Simulation summary

Within RPBE, the (11-20) surface of MgZnSe2 [R3m] is found to have an E_ads(H) from RPBE of 1.69 eV, an adsorption energy of H2O calculated with the RPBE functional of -0.87 eV and a DFT-RPBE adsorption energy of atomic hydrogen minus that of H2O of 2.56 eV.
Within r2SCAN+rVV10, CdCs2Pt2 [R-3m] is found to have a theoretical density of 6.11 g/cm3, a formation energy ΔEcp relative to the most competing phases of 22 meV per atom, an E_coh per atom of 3.21 eV/atom and a DOS at EF of 0.55 per eV per atom.
Within r2SCAN, CaCu2Ge2 [I4/mmm] is found to have a theoretical density of 6.02 g/cm3, an E_coh per atom of 3.94 eV/atom and a DOS at EF of 0.296 per eV per atom.
Within r2SCAN, K2NiF4-type Ba2O4Ru [I4/mmm] is found to have a decomposition energy per O2 released of 5.05 eV per molecule and a first-step weight loss due to O2 release of 7.3 %.